With LAK on r2SCAN geometries, we obtain for a Zn atom (bonded to 4 O; 3.25 Å from the defect) at an O vacancy (charge +2; the missing O was bonded to 3 In and 1 Zn; nearest metals In at 1.8 Å, Zn at 2.2 Å, In at 2.4 Å, In at 2.6 Å and Zn at 3.3 Å) in amorphous InGaZnO4 generated with a cooling rate of 270 K/ps (remark: such values missed their lab check; a learned potential made the glass; includes a lasting rearrangement of the glass) a ⁶⁷Zn NMR quadrupolar coupling parameter C_Q of 21.6 MHz.
Calculations on interstitial F in Ru in P63/mmc with LAK + defect scattering theory yield a Tr(Δρ_0)/(3c) (c → 0) of 7.98 μΩ cm per at.%.